According to HSE, trigonal Ge$_3$SeTe$_2$ in P3m1, trigonal (+1.2% isotropic strain within the (0001) plane) has a strain normal to the (0001) plane of -1.281 %.
According to HSE06+D3, orthorhombic iodine monochloride in Cmcm, orthorhombic has a lattice constant a of 7.295 Å, a lattice constant b of 5.146 Å, a lattice constant c of 8.261 Å, a density of 3.478 g/cm³ and a mean distance to the nearest neighbour of 2.543 Å. When ICl (α, P21/c) is measured, the density is 3.86 g/cm³ (273 K).
According to r²SCAN, Sr2AgGa in Fm-3m has a density of 4.974 g/cm³, a mean distance to the nearest neighbour of 3.370 Å, a lattice constant a of 7.782 Å and a mean distance from the Ga site to its 8 nearest neighbours of 3.370 Å.
At the PET-OMat-S (machine-learned potential) level, W2VSi6 in C222 (remark: without LO-TO splitting) shows a top optical phonon of 441 cm-1.